{"formula": "BaScGe", "sg": "P4/nmm", "case": "(001) slab", "xc": "GGA-PBE", "work function [eV]": 2.09}
{"formula": "CeZrRe₄", "sg": "P3̄m1", "case": "(0001) slab", "xc": "GGA-PBE", "work function [eV]": 2.53}
{"formula": "Y₃Co₂", "sg": "Pnnm", "case": "(100) slab", "xc": "r²SCAN+rVV10", "work function [eV]": 3.73}
{"formula": "ε-Hf₃N₂", "case": "(011̄5) slab", "xc": "r²SCAN", "work function [eV]": 3.27}
{"formula": "DyCoSi₃", "sg": "I4mm", "case": "(100) slab, non-spin-polarized", "xc": "r²SCAN", "work function [eV]": 4.20}
{"formula": "Zr₂AsS₂", "sg": "R3̄m", "case": "(0001) slab", "xc": "r²SCAN+rVV10", "work function [eV]": 5.33}
{"formula": "CsCl-type TiRe", "case": "(210) slab", "xc": "GGA-PBE", "work function [eV]": 4.07}
{"formula": "Y₂Ru", "sg": "I4/mcm", "case": "(310) slab", "xc": "GGA-PBE", "work function [eV]": 2.84}
{"formula": "ThSiSe", "sg": "I4/mmm", "case": "(001) slab", "xc": "r²SCAN+rVV10", "work function [eV]": 4.63}
{"formula": "LaPtGe", "sg": "Pmmn", "case": "(021) slab", "xc": "r²SCAN", "work function [eV]": 2.71}
{"formula": "PaB₂", "sg": "P6/mmm", "case": "(101̄1) slab", "xc": "GGA-PBE", "work function [eV]": 3.24}
{"formula": "BaMg₂Pb₂", "sg": "I4/mmm", "case": "(001) slab", "xc": "r²SCAN", "work function [eV]": 2.68}